Computed values

1. anatase TiO$_2$ (I4$_1$/amd), nickel-on-titanium substitution, q = -1, S = 1/2, near-D2d symmetry: DD-PBE0 on HSE06 geometries summed spin population Σρ(Ni) 0.87 electrons, summed spin population Σρ(O) 0.07 electrons, summed spin population Σρ(Ti) 0.06 electrons